[PBEsol] rhombohedral MgNiTi2O6 [R3], +2% biaxial strain in (0001), no Poisson relaxation: mean NN distance = 1.921 Å, minimum first-shell coordination distance d_min of Ti = 1.881 Å, longest Ti bond length in the first coordination shell = 2.120 Å
[PBE] tetragonal Tl2InGaSe4 [I-42m], uniaxial [001] strain of +4.5%, laterally clamped: mean NN distance = 2.766 Å, minimum first-shell coordination distance d_min of Se = 2.492 Å, longest Se bond length in the first coordination shell = 2.675 Å
[PBEsol] tetragonal MnFePdNi [P4mm], applied [100]–[001] shear of +2.25%: mean NN distance = 2.504 Å, minimum first-shell coordination distance d_min of Ni = 2.454 Å, longest Ni bond length in the first coordination shell = 2.670 Å
[PBEsol] monoclinic HfZr5N6 [C2/m], applied [010]–[001] shear of +3%: mean NN distance = 2.242 Å, minimum first-shell coordination distance d_min of Zr = 2.251 Å, longest Zr bond length in the first coordination shell = 2.326 Å
[PBE] cubic BaSrNb2O6 [Fm-3m], in the unit cell of BaSrTi2O6: mean NN distance = 2.157 Å, ⟨d⟩ from the Nb site to its 6 NNs = 1.992 Å
[rVV10] hexagonal tungsten disulphide [P6_3/mmc], in the unit cell of WSe2: mean NN distance = 2.476 Å, ⟨d⟩ from the S site to its 3 NNs = 2.476 Å
[r2SCAN+D3(BJ)] SiH [P-3m1], -3% biaxial strain in the (0001) plane, other dimensions held: mean NN distance = 1.485 Å, minimum first-shell coordination distance d_min of H = 1.485 Å, longest H bond length in the first coordination shell = 1.485 Å
[PBE] monoclinic HfZrTi2Si4 [Pm], +1% biaxial strain in (001), no Poisson relaxation: mean NN distance = 2.565 Å, minimum first-shell coordination distance d_min of Hf = 2.693 Å, longest Hf bond length in the first coordination shell = 2.854 Å